[DFT-PBE] HfNbTi2O8 [P-4m2] (remark: doubtful): density of states within about 0.4 eV of the Fermi energy = 0.339 states/eV per atom, near-E_F spin polarization = 68.25 %